crystal; symmetry; case; functional; HSE06 hafnium donor ionization energy [eV]; HSE06 ionization energy of the deepest defect level, measured from the nearer band edge [eV]
ordered Ga0.2Al0.8As; #82; Hf substitutional on Al (HfAl); the study of a defect in HSE06 (in r2SCAN+rVV10's lattice); 0.47; 0.47